First-principles data

Formula & Symmetry & Theory & net magnetization [μB per atom] \\
\hline
TlPbCl3 & R3c, No. 161 & HSEsol & 0.00 \\
Be3Ti2N4 & P63/mmc & r2SCAN meta-GGA & 0.00 \\
CrF2 & P42/mmc, No. 131 & r2SCAN+U & 0.00 \\
Cu2GaTe3 & Cc, No. 9 & r2SCAN+rVV10 & 0.00 \\